Simulation summary

monoclinic HfO₂, Nb–S complex (Nb_Hf–S_O), charge 0, spin 1/2, on the O site with 3 Hf at a mean 2.08 Å, about C1 symmetry by DD-PBE0 on HSE06 geometries => net spin on all the Hf atoms 0.04 electrons, net spin on all the Nb atoms 0.74 electrons, net spin on all the O atoms 0.18 electrons, net spin on all the S atoms 0.03 electrons